{"formula": "protolytic elimination of CH4 from Si(CH3)4 + HCOOH to form Si(CH3)3(OCHO) in the gas phase", "xc": "ωB97M-V//ωB97X-D3(BJ)", "κ_Eck at 100 °C for the highest-lying TS": 2.3, "κ_Eck at 200 °C for the highest-lying TS": 1.6, "κ_Eck at 300 °C for the highest-lying TS": 1.4, "κ_Eck at 400 °C for the highest-lying TS": 1.3}
{"formula": "interstitial hydrogen in amorphous Ga2O3", "case": "independent structural model 4 with 180 atoms", "xc": "DD-PBE0 + transition-state theory with r²SCAN prefactors", "remark": "a learned potential made the glass; the activation energy is too high, to judge by measurements", "Arrhenius activation energy of the defect diffusivity (q = +1, 100–400 °C) [eV]": 1.19, "log10 of the diffusion pre-exponential factor D0 in cm²/s, charge state +1, 100 to 400 °C": -1.9}